Simulation summary

According to rev-vdW-DF2, the reaction SiH3N(CH3)2* → N(CH3)2* + SiH3* on Ni-terminated δ-Ni2Si(100) (axes b < a < c) precovered with 5.7 CO per nm² (lateral cell area: 1.05 nm²) (remark: this method missed its lab check on clean surfaces' barriers; the layer rearranges into a higher form than its reference, and a lower one may exist; only an estimate, as no saddle converged) has an energy of the transition state relative to the gas-phase reactant of -0.77 eV and an energy of the transition state less that on the clean surface, both relative to the gas of 0.60 eV.
At the GGA-PBEsol level, wurtzite AlN with Ca on 8.33% of the cation sites and Zr on 8.33% of the cation sites ((0001) film at -1% biaxial strain, one quasi-random Al40Ca4Zr4N48 cell, uniform polarization reversal through the layered hexagonal structure) (remark: not checked against measurements) shows a switching barrier of 389.4 meV per formula unit, an energy of the reversed state relative to the start, with the dopants left in place of 15.8 meV per formula unit and a spontaneous polarization (half the charge switched along c) of 126.6 μC/cm².
At the binary-encounter-Bethe (BEB) theory on G0W0 levels//ωB97X-D3(BJ) level, gaseous WO(OH) (name: hydroxooxotungsten) (remark: not checked against measurements) shows a total electron-impact ionization cross section at 10 eV of 0.246 Å², a total electron-impact ionization cross section at 12 eV of 0.719 Å², a total electron-impact ionization cross section at 15 eV of 1.95 Å², a total electron-impact ionization cross section at 20 eV of 3.94 Å², a total electron-impact ionization cross section at 30 eV of 6.49 Å² and a total electron-impact ionization cross section at 50 eV of 8.57 Å².
According to r2SCAN+rVV10, the etch step *TiBr + *Br → TiBr2(g) (the Ti is an adatom, and takes Br from the terrace) on Ti(0001) with 0.8×10¹⁴ Br/cm² on its terrace (A = 1.19 nm² per surface cell) (remark: other bonds change too; r2SCAN+rVV10's magnetism here may be an artefact) has a Ti-Br distance at the transition state (a bond that the reaction forms) of 3.43 Å, a Ti-Br distance at the transition state (a bond that the reaction breaks, shortest of 3) of 2.69 Å, a Ti-Br distance at the transition state (a bond that the reaction breaks, longest of 3) of 4.04 Å and a lower bound on the transition state's imaginary frequency of 53 cm-1.
According to PBE0-D3(BJ) on r2SCAN+rVV10 geometries, the reaction Hf-O + HCl → Hf-Cl + H-O of one molecule with one Hf-O bond in vitreous HfAl2O5 (single representative site, r(Hf–O) = 2.11 Å, 7 O on the attacked Hf, 2 Al + 1 Hf on the leaving O, angles to the bond 100°/101°) (remark: the same calculation in r2SCAN+rVV10 missed its lab check on reaction energies; a learned potential made the glass; other bonds change too; the search is unsure in glasses with a metal; the molecule falls apart with no barrier; the attacked bond doesn't fully break) has a reaction energy (from the free gas and the empty glass, negative if favourable) of 1.68 eV.
At the harmonic transition-state theory on rev-vdW-DF2 level, the elementary step Hf(NH3)I3* → HfI3* + NH3* on HfN(100) with mixed Hf/N termination (remark: this method missed its lab check on barriers) shows a log10 of the forward rate constant in s⁻¹ (200 °C) of 6.4, a log10 of the forward rate constant in s⁻¹ (300 °C) of 7.5 and a log10 of the forward rate constant in s⁻¹ (400 °C) of 8.3.
According to HISS, H at an interstitial site in amorphous In-Sn-Zn oxide (In:Sn:Zn = 1:1:1 at. ratio) (model 6 (150 atoms/cell), Fermi level at E_C, reservoir ½H2) (remark: a learned potential made the glass; not checked against measurements) has a formation energy at the most stable site (charge +1) of -1.22 eV, a formation energy at the most stable site (charge -1, counting only the hydride at -1) of 0.92 eV and a formation energy at the most stable site (charge -1, as a hydroxyl beside two trapped electrons) of 0.25 eV.
At the r²SCAN level, Ir_i in amorphous AlN (q = 0, ensemble mean over amorphous models, lowest-energy site in each) (remark: not checked against measurements; a learned potential made the glass) shows a solution energy (against bulk Ir) of 2.30 eV and a solution energy (against a free Ir atom) of -4.80 eV.
According to r2SCAN+rVV10, an unsupported (01-11) film of hexagonal (P-3m1) La2O3, 6 cation layers thick (indexed on a 3.9 × 3.9 × 6.1 Å cell, 2×1 supercell, 3 O per face each replaced by 2 F, per 55 Å² cell) (remark: not checked against measurements) has a mean bond length of F bound to 6 cations (inside the film) of 2.72 Å and a mean Bader charge of F bound to 6 cations (inside the film) of -0.82 e.
According to rev-vdW-DF2, CO adsorbed on Si-terminated tetragonal WSi2(112) precovered with 14.5 Si per nm² (1.24 nm² cell) (remark: the surface itself rearranges; the search may have missed a lower arrangement of the layer) has a net Bader charge on the adsorbate of -2.63 e, a work function change on adsorption of 0.07 eV and a highest harmonic wavenumber of the adsorbate of 874 cm-1.
According to r2SCAN on r2SCAN+rVV10 geometries, a surface O atom (bonded to H and 2 Hf; donating an H bond to S; 0.1 Å above the adsorbate-free surface's top heavy atom) beside reacted MeSH (split into CH3S (on Hf) and H (on O)) on bare (-111) surface of monoclinic HfO2 (θ = 0.76 nm⁻²) (remark: other products may be lower) has a Bader charge of O (ground state) of -1.32 e and a Bader charge of O (with the core hole, counting its charge) of -0.88 e.
According to rev-vdW-DF2, the band of the antisymmetric Mo-N stretch of NH bonded to two Mo and N (mixed with the skeletal bend at NH bonded to two Mo and N; one mode per cell) at the reacting site after the step N2H4 → NHNH2* + H* (N2H4 dissociates at a bond to H) on Mo(110) with a (2×1) half-layer of O in threefold hollows (A_cell = 1.1 nm²) (remark: not checked against measurements; the product may have lower forms) has an infrared intensity (per cell, field normal to the surface) of 0.0 km/mol.
According to TASK, substitutional N on an O site with added H near the amorphous Al2O3/amorphous InGa3Zn2O8 interface (0.2 Å deep in a-InGa3Zn2O8, measured from interface 1) (remark: one site in one model; a metastable level in HSE06; the glass itself may hold the carrier; the passivant doesn't stay bonded at the defect; includes a wider rearrangement of the stack; an unsure charge correction; its depth differs with its charge; the same calculation in HSE06 missed its lab check) has a transition level above valence band of amorphous InGa3Zn2O8 (+6/+5) of 0.26 eV.
According to PBEsol on r2SCAN+rVV10 geometries, a shorted capacitor of polar (Pca21) Hf0.5Zr0.5O2 (001) between W(110) electrodes (8 cation planes thick, ordered alloy, bcc W strained to fit the film, abrupt single-domain model, polarization counted from cubic fluorite, with V in place of all the outermost cations and 1/2 O added for each outermost cation at its top interface) (remark: not checked against measurements; sensitive to spin; such voltages were far off in lab checks, mostly with the wrong sign) has a built-in voltage (top electron barrier minus bottom, at zero displacement field) of 0.39 V.
At the rev-vdW-DF2 level, adsorbed HCOO on Ir(111) with preadsorbed PF3 at 2.9 per nm² (lateral cell area: 1.03 nm²) shows a net Bader charge on the adsorbate of -0.48 e, a work function change on adsorption of -0.30 eV and a highest harmonic wavenumber of the adsorbate of 2971 cm-1.
According to LAK on r2SCAN geometries, an In atom (neighbours O at 2.05, 2.20 and 2.20 Å; nearest metal Zn at 2.90 Å; 2.78 Å from the defect) with the most spin in its sphere at an O vacancy holding one H (charge 0; as H on metal; the missing O was bonded to 3 In and 1 Ga; nearest metals Ga at 1.8 Å, In at 2.3 Å, In at 2.5 Å, In at 2.8 Å and In at 3.5 Å) in amorphous In-Ga-Zn-O (In:Ga:Zn = 10:1:1) (remark: a learned potential made the glass; it may ionize in a larger cell; this form is never the stable one in HSE06) has a net s spin on the atom (in its PAW sphere) of 0.221 electrons, a net p spin on the atom (in its PAW sphere) of 0.094 electrons and a net d spin on the atom (in its PAW sphere) of -0.005 electrons.